{"compound": "Ta2Lu4ScYO14", "space_group": "C2/m", "method": "PBEsol", "B_0 [GPa]": 177}
{"compound": "ordered Hf0.75Zr0.25O2", "space_group": "P-43m", "method": "PBEsol", "computed minimum direct band gap [eV]": 4.326}
{"compound": "Ga4LuY3", "space_group": "Cm", "method": "PBEsol", "mean density of states in a window of roughly ±0.4 eV centred on E_F [states/eV per atom]": 0.790, "isotropic shear modulus μ (Hill approximation) [GPa]": 46.31, "polycrystalline Young's modulus (Hill) [GPa]": 115.1, "largest normal-mode wavenumber at the simulation cell's Brillouin-zone center [cm^-1]": 208.0, "Poisson's ratio (Hill)": 0.243, "isotropic aggregate V_P [km/s]": 4.552}
{"compound": "Au3Al", "space_group": "P4/mmm", "method": "PBEsol", "remark": "without LO-TO splitting", "highest optical phonon frequency at Γ [cm^-1]": 171}
{"compound": "Nb3C2", "space_group": "R3m", "system": "in the unit cell of Zr3C2", "method": "r2SCAN", "ρ_ab (phonon-limited, 300 K) [uOhm cm]": 63.51, "c-axis resistivity due to electron-phonon scattering at 300 K [uOhm cm]": 105.0, "total EPC strength λ": 1.119, "electronic mean free path ℓ at 300 K [nm]": 2.101}
{"compound": "GaIn3As3Sb", "space_group": "R3m", "method": "PET-OMat-S (machine-learned potential)", "atomic volume [Å3/atom]": 30}
{"compound": "Ti3NbGe2", "space_group": "I4mm", "method": "PET-OMAD-S (machine-learned potential)", "heat of formation [eV/atom]": -0.6}
{"compound": "Ba2SrSb2AsP3", "space_group": "Cm", "method": "MS1", "mean density of states in a window of roughly ±0.2 eV centred on E_F [states/eV per atom]": 0.134}
{"compound": "Au2Mg2Ba", "space_group": "I4/mmm", "method": "HSE12s", "atomic volume [Å3/atom]": 26}
{"compound": "ordered MgSe0.5Te0.5", "space_group": "I-42d", "method": "r2SCAN", "atomic volume [Å3/atom]": 30}
{"compound": "Al3CuMo4", "space_group": "P3m1", "method": "HSE06", "heat of formation [eV/atom]": 0.2}
{"compound": "Sc3Ru2Au", "space_group": "P4/mmm", "method": "r2SCAN", "mean density of states in a window of roughly ±0.4 eV centred on E_F [states/eV per atom]": 0.398}
{"compound": "Ga2AgZr", "space_group": "P4/mmm", "system": "at 4.5 GPa", "method": "r2SCAN", "lowest zone-centre optic mode frequency (negative when imaginary) [cm^-1]": 98.44}
{"compound": "NbLa2KO6", "space_group": "C2/m", "system": "ε_biax = -1.5% in the (010) plane", "method": "PET-OMat-S (machine-learned potential)", "strain energy [meV/atom]": 4.276, "mean in-plane stress σ_∥ (positive = tensile) [GPa]": -2.920}
{"compound": "Al3MnTiZr2", "space_group": "P6mm", "method": "r2SCAN", "remark": "doubtful", "net magnetic moment μ [μB/atom]": 0.3}
{"compound": "CuCo2Y2", "space_group": "Immm", "method": "PBEsol", "computed VBM–CBM gap [eV]": 0.0}
{"compound": "GaIn3AsP3", "space_group": "R3m", "method": "PBEsol", "lowest zone-centre optic mode frequency (negative when imaginary) [cm^-1]": 38.28, "mean phonon thermal conductivity κ_ph at a temperature of 300 K [W m⁻¹ K⁻¹]": 17.84, "lattice contribution to the thermal conductivity normal to the c axis at 300 K [W m⁻¹ K⁻¹]": 19.78, "lattice thermal conductivity (κ_xx + κ_yy + κ_zz)/3 at 300 K with one isotope per element [W m⁻¹ K⁻¹]": 17.95}
{"compound": "Sr4SSe3", "space_group": "Cmmm", "method": "PET-OMat-S (machine-learned potential)", "atomic volume [Å3/atom]": 30}
{"compound": "AlGa2NP2", "space_group": "Imm2", "method": "r2SCAN", "atomic volume [Å3/atom]": 17}
{"compound": "Ti2ZrGeO8", "space_group": "I-4", "method": "PBEsol", "lowest zone-centre optic mode frequency (negative when imaginary) [cm^-1]": 132.7}
{"compound": "L21 SnPd2Ti", "method": "PBEsol", "atomic volume [Å3/atom]": 16}
{"compound": "AuLaNaAs", "space_group": "F-43m", "method": "PBEsol", "lowest zone-centre optic mode frequency (negative when imaginary) [cm^-1]": 71.96, "optical anisotropy Δn (n_e − n_o)": 0.000}
{"compound": "CoSrO6Br", "space_group": "P312", "system": "uniaxial strain ε = -0.5% along [0001]", "method": "HSE06", "computed VBM–CBM gap [eV]": 2.9}
{"compound": "Cu4PtCoMg2", "space_group": "I4/mmm", "method": "MS2", "remark": "not the ground state; doubtful: it includes the strain energy of another functional's geometry", "heat of formation [eV/atom]": -0.2}